DFT results

zinc-blende Si0.5Ge0.5, vacancy–H complex (V_Si–H_i), an ordered alloy, charge -2, spin 1/2, about Cs symmetry, nucleus: Si with 4 Ge at 2.40 to 2.43 Å, 4.47 Å from the atom with the most spin, mean of 2 alike by r2SCAN on HSE06 geometries (remark: rough, as it's sensitive to the k-mesh; the isotropic part lacks core polarization) → isotropic part of the ²⁹Si hyperfine tensor -10.8 MHz, ²⁹Si anisotropic HFCC A_aniso (A∥ = A_iso + 2A_aniso) -1.71 MHz
diamond cubic Si (Fd-3m), B on Si's site next to N on Si's site, charge -1, spin 1/2, about C3v symmetry, nucleus: Si with 4 Si at 2.36 to 2.39 Å, 8.16 Å from the atom with the most spin, mean of 6 alike by HSE (remark: sensitive to the k-mesh; rough, as it's sensitive to the k-mesh; the isotropic part lacks core polarization) → isotropic part of the ²⁹Si hyperfine tensor -4.90 MHz, ²⁹Si anisotropic HFCC A_aniso (A∥ = A_iso + 2A_aniso) -0.09 MHz
beta-silicon nitride (P6_3/m), Si vacancy, charge -3, spin 1/2, about Cs symmetry, nucleus: Si with 4 N at 1.66 to 1.76 Å, 3.7 Å from the atom with the most spin, mean of 2 alike by r2SCAN on HSE06 geometries (remark: the isotropic part lacks core polarization) → isotropic part of the ²⁹Si hyperfine tensor 2.30 MHz, ²⁹Si anisotropic HFCC A_aniso (A∥ = A_iso + 2A_aniso) -1.31 MHz
α-quartz silica (P3_221), interstitial Li, charge 0, spin 1/2, about C1 symmetry, nucleus: Si with 4 O at 1.65 to 1.76 Å, with the most spin by DD-PBE0 on HSE06 geometries (remark: this charge is never the stable one; its structure isn't quite that of the measured centre; the isotropic part lacks core polarization) → isotropic part of the ²⁹Si hyperfine tensor -1050 MHz, ²⁹Si anisotropic HFCC A_aniso (A∥ = A_iso + 2A_aniso) -41.7 MHz
orthorhombic disilicon dinitride oxide (Si2N2O) (Cmc2_1), P dopant on a Si site, charge 0, spin 1/2, about C1 symmetry, nucleus: Si with 1 O at 1.63 Å and 3 N at 1.71 to 1.72 Å, 2.98 Å from the atom with the most spin by DD-PBE0 on HSE06 geometries (remark: this charge is never the stable one; the isotropic part lacks core polarization) → isotropic part of the ²⁹Si hyperfine tensor 6.63 MHz, ²⁹Si anisotropic HFCC A_aniso (A∥ = A_iso + 2A_aniso) -1.51 MHz
4H-silicon carbide, N–N complex (N_C–N_i), 4H polytype, charge +1, spin 1/2, on the quasi-cubic site of C, about Cs symmetry, nucleus: Si with 4 C at 1.80 to 1.88 Å, 1.8 Å from the atom with the most spin, mean of 2 alike by PBEsol on HSE06 geometries (remark: the isotropic part lacks core polarization) → isotropic part of the ²⁹Si hyperfine tensor 25.3 MHz, ²⁹Si anisotropic HFCC A_aniso (A∥ = A_iso + 2A_aniso) 0.59 MHz
hafnon (hafnium silicate), vacancy–H complex (V_O–H_i), charge 0, spin 1/2, about Cs symmetry, nucleus: Si with 4 O at 1.62 Å, 7.27 Å from the atom with the most spin by DD-PBE0 on HSE06 geometries (remark: this charge is never the stable one; the isotropic part lacks core polarization) → isotropic part of the ²⁹Si hyperfine tensor -14.2 MHz, ²⁹Si anisotropic HFCC A_aniso (A∥ = A_iso + 2A_aniso) -0.75 MHz
monoclinic hafnia, Si–H complex (Si_Hf–H_i), charge 0, spin 1/2, about C1 symmetry, nucleus: Si with 3 O at 1.64 to 1.67 Å, part of the defect and with the most spin by PBEsol on HSE06 geometries (remark: this charge is never the stable one; the isotropic part lacks core polarization) → isotropic part of the ²⁹Si hyperfine tensor -1027 MHz, ²⁹Si anisotropic HFCC A_aniso (A∥ = A_iso + 2A_aniso) -50.4 MHz